| Formula | Case | Theory | Remark | Quadrupole coupling C_Q of ⁷¹Ga [MHz] |
|---|---|---|---|---|
| low-density non-crystalline InGaZnO4 (mass density 5.53 g/cm³) | Ga atom (bonded to 4 O at 1.79 to 1.87 Å), undefected host, quenched structure no. 3 | HSE06 on r²SCAN geometries | such values missed their lab check; a learned potential made the glass | -17.8 |